Simulation summary

monoclinic PbSnS2 (space group P2_1/c), free-standing 2D crystal, 1-layer slab
functional: GW (G0W0 from r²SCAN)
theoretical band gap: 2.8 eV
experiment: bulk PbSnS2 (Pnma): optical gap = 1.05 eV

Sc3Ga2N5, thin film exposing the (001) face, ≈8-Å-thick layer, film plane {110} in the underlying cubic frame, outermost N exchanged for As
functional: optB88-vdW
work function: 4.7 eV

cubic Cs2RbGaF6(110) slab (space group Fm-3m), film 12.9 angstroms in thickness
functional: HISS
ionization energy: 9.2 eV

tetragonal Ga3Al2As5(100) slab (space group I-4m2), film 4.0 angstroms in thickness
functional: DFT (LDA)
electron affinity: 3.8 eV

CuAsSe2, (100) film, about 8 Å thick (on the ordered crystal's own axes)
functional: DFT (r2SCAN)
ionization energy: 5.0 eV

monoclinic V4Pd4AgAu3 (space group C2)
functional: DFT (r2SCAN)
remark: doubtful: it includes the strain energy of another functional's geometry
energy of mixing from VPdAu and VPdAg in the C2/c structure: -1.338 meV/atom

MgSe (space group P3121)
functional: DFT (r2SCAN)
density: 4.206 g/cm³
mean distance to the nearest neighbour: 2.731 Å
mean distance from Mg to its 4 nearest neighbours: 2.732 Å
experiment: MgSe (rock salt, Fm-3m): density = 4.21 g/cm³

monoclinic tribarium tungstate (Ba3WO6) (space group C2/m), (010) facet, film 6.1 angstroms in thickness
functional: DFT (r2SCAN)
electron affinity: 1.4 eV

monoclinic Ta3WN4 (space group C2)
functional: DFT (r2SCAN)
density: 15.29 g/cm³
mean distance to the nearest neighbour: 2.189 Å
lattice constant a: 4.086 Å
lattice constant b: 10.18 Å
lattice constant c: 4.085 Å
β of the conventional cell: 90.02 °

tetragonal Sr8Ca (space group I4/mmm)
functional: DFT (PBEsol)
density of states within about 0.2 eV of the Fermi level: 1.232 states/eV per atom

monoclinic Cu2ZnSiSSe3(010) slab (space group Cm), film 15.4 angstroms in thickness
functional: DFT (PBEsol)
electron affinity: 4.2 eV

In2Se5 (space group I4/m)
functional: DFT (PBEsol)
formation energy: -0.3 eV per atom

hexagonal Y3CoAl3Sn2(10-10) slab (space group P-62m), film 12.4 angstroms in thickness
functional: DFT (r2SCAN)
mean distance to the nearest neighbour: 2.735 Å
distance between the film's outermost nuclei: 10.81 Å
shortest distance between two atoms: 2.602 Å

trigonal HfTiN (space group P3m1)
functional: DFT (r2SCAN)
density of states within about 0.4 eV of the Fermi level: 0.701 states/eV per atom

Sc4InGaN2 (space group P-6m2)
functional: DFT (r2SCAN)
formation energy: -1.4 eV per atom

monoclinic AlB2P2As (space group P2_1)
functional: DSH
theoretical widest gap near the Fermi level: 0.899 eV
theoretical gap between filled and empty levels: 0.899 eV